First-principles data

formula  case  theory  nuclear quadrupole coupling constant of ¹¹B [MHz]  ∫(ρ↑ − ρ↓) dV over the atom's Voronoi cell [electrons]  s-orbital spin population in the atom's PAW sphere [electrons]  l = 1 component of the spin population in the atom's PAW sphere [electrons]
zincblende boron nitride  complex of a magnesium substitutional on boron and a nitrogen-site vacancy, charge -1, spin 1/2, about Cs symmetry, nucleus: B with 4 N at 1.56 Å, 2.46 Å from the atom with the most spin  HSE  -0.09  0.012  0.003  0.007